With DFT-PBEsol, we obtain for TiIn (space group P4/mmm) an ω<sub>ln</sub> of 19.0 meV and a λ⟨ω²⟩ of 116 meV².
With r2SCAN, from the optical spectrum, we obtain for CaZn<sub>4</sub>Ga<sub>2</sub>Ge<sub>2</sub> (space group P4/mmm, No. 123) a Drude plasma energy ħω_p of 6.03 eV.
Calculations on Pd<sub>2</sub>HgTl (space group Fm-3m, No. 225) (wavelength: 633, thickness: 10) with DFT-PBEsol yield a minimum principal-axis plasma energy ħω_p,min of 7.17 eV, a spectral reflectance at 633 nm of 48 %, a localised surface plasmon Q factor (−ε<sub>1</sub>/ε<sub>2</sub>) for 633 nm light of 0.20, a CIELAB lightness of 74, a CIELAB a* of 1 and a CIE 1976 colour parameter b* of 2.
Calculations on Cs2GeBrCl3 (space group Cm) with r2SCAN+rVV10 yield a ρ of 3.55 g/cc, an energy above the lowest-energy combination of other phases of 9 meV/atom and a cohesion energy of 3.30 eV/atom.